Compound; Space group; Case; Theory; Remark; Surface energy [J/m2]
Rh₃Pt(100) surface; I4/mmm; d_slab = 7.6 Å; BEEF-vdW; doubtful: it includes the strain energy of another functional's geometry; 2.22
Ca₂PtP(010) surface; Amm2; d_slab = 6.4 Å; HSE; doubtful: it includes the strain energy of another functional's geometry; 0.90
Ca₃Pt₄Ga₂(001) surface; C2/m; d_slab = 16.9 Å; HSE; doubtful: it includes the strain energy of another functional's geometry; 0.98
MgZn2F6; P-31m; (10-10) surface, 17.7 Å film; HSE; -; 0.70
BaAuZnIn(11-20) surface; R3m; d_slab = 11.4 Å; LDA; doubtful: it includes the strain energy of another functional's geometry; 0.96
Pt4ZnAl3; I4/mmm; (100) surface, 10.0 Å film; HSE; doubtful: it includes the strain energy of another functional's geometry; 1.50
TiV2C; Cmcm; (010) surface, 8.6 Å film; r²SCAN; -; 2.66
CaAuAgIn(110) surface; F-43m; d_slab = 4.9 Å; HSE; doubtful: it includes the strain energy of another functional's geometry; 0.60